Computed values

HSE06 predicts that a lanthanum atom occupying a hafnium lattice site in HfO2 (Pca2_1, no. 29) (remark: not checked against measurements) has a lowest value of q among the stable charge states of -1 e. DD-RSH-CAM gives a rhenium atom occupying a magnesium lattice site in periclase (MgO) a lowest value of q among the stable charge states of -1 e. r2SCAN+rVV10 with HSE06 band edges predicts that Re on W's site in 2H-WSe2 (P63/mmc) (remark: a charge may not be stable) has a lowest value of q among the stable charge states of -1 e. HSE06 gives a tungsten atom occupying a germanium lattice site in cristobalite-like GeSe2 (I-42d, no. 122) (remark: a further charge may be stable) a lowest value of q among the stable charge states of -2 e. DD-RSH-CAM predicts that a cerium atom occupying a zirconium lattice site in tetragonal ZrO2 (remark: not checked against measurements) has a lowest value of q among the stable charge states of -1 e. r2SCAN with HSE06 band edges predicts that a sulfur atom occupying a fluorine lattice site in cubic CaF2 (remark: a further charge may be stable; this method missed its lab check) has a lowest value of q among the stable charge states of -1 e. HSE06 gives Li on Si's site in 3C-SiC (F-43m) (remark: a charge may not be stable) a lowest value of q among the stable charge states of -3 e. DD-RSH-CAM predicts that interstitial B in Si2ON2 (Cmc21) (remark: a lower state may be missing; the carriers may be the host's own; a charge may not be stable; this method missed its lab check) has a lowest value of q among the stable charge states of -3 e. HSE06 gives a magnesium atom occupying an yttrium lattice site in YAG (Y3Al5O12) (remark: a further charge may be stable; not checked against measurements) a lowest value of q among the stable charge states of -1 e. r2SCAN with HSE06 band edges predicts that W on Dy's site in Dy2O3 (Ia-3) (on the 8a site with 6 O neighbours at a mean 2.28 Å) (remark: a charge may not be stable) has a lowest value of q among the stable charge states of -1 e. HSE06 gives a hydrogen atom occupying an antimony lattice site in GaSb-I (remark: a further charge may be stable) a lowest value of q among the stable charge states of -2 e. HSE06 predicts that Cr on Cd's site in zinc-blende CdS (F-43m) (remark: this method missed its lab check) has a lowest value of q among the stable charge states of 0.00 e. r2SCAN with HSE06 band edges gives interstitial Si in C (Fd-3m) (remark: a lower state may be missing; a charge may not be stable) a lowest value of q among the stable charge states of -2 e. HSE06 predicts that a substitutional potassium dopant in c-Si (remark: a further charge may be stable) has a lowest value of q among the stable charge states of -1 e. DD-RSH-CAM predicts that a tantalum interstitial in monoclinic As2Se3 (P2_1/c, no. 14) (remark: a lower state may be missing; a charge may not be stable; a further charge may be stable; this method missed its lab check) has a lowest value of q among the stable charge states of -2 e. DD-RSH-CAM predicts that a niobium atom occupying a silicon lattice site in zinc-blende Ge0.5Si0.5 has a lowest value of q among the stable charge states of -1 e.